* Fe2IrNi4Pd (Pmmm): PBEsol DOS near E_F (about ±0.2 eV) 0.908 states/eV per atom, electron spin polarization in an energy window around E_F -30.40 %, largest local spin magnetic moment μ_spin 2.902 μB
* ordered W0.5Mo0.5N (Pmm2), -3% (100) biaxial strain: LDA (VWN) (remark: doubtful: the k-mesh, or the interpolation on it, may be too coarse) DOS near E_F (about ±0.2 eV) 0.517 states/eV per atom